{"formula": "dehydrated amorphous SiO2 with 1.4 free OH groups per nm² and strained, exposed Si atoms", "case": "reaction Ru(EtCp)2 → RuC14H17* + H* (Ru(EtCp)2 = bis(ethylcyclopentadienyl)ruthenium) at a full inhibitor layer of aniline (bound by aniline → C6H6N* + H*; 1.4 per nm²), less one molecule per cell,, 1.45 nm² surface unit cell, gas-phase pressure of 10 Pa", "xc": "transition-state theory on optB88-vdW//r2SCAN+rVV10", "remark": "not checked against measurements; an unconfirmed saddle; crowded by its periodic images; one patch of a glass that a learned potential made; the slab has a lower form; with estimated vibrations", "log₁₀ of the net reaction rate per surface site (s⁻¹) at 150 °C, side reactions ignored": 1.9, "log₁₀ of the net reaction rate per surface site (s⁻¹) at 250 °C, side reactions ignored": 1.9, "log₁₀ of the net reaction rate per surface site (s⁻¹) at 350 °C, side reactions ignored": 0.7}